Nb2W3S2 (space group #139); r2SCAN+rVV10; magnetic moment: 0.00 μB per atom
Pb2ZnTeO6 (space group #146); DFT-HSE06; magnetic moment: 0.00 μB per atom
K4Al6O11 (space group R3); DFT-r2SCAN; magnetic moment: 0.00 μB per atom
Ti4Fe3Co9 (space group #221); DFT-r2SCAN; magnetic moment: 1.30 μB per atom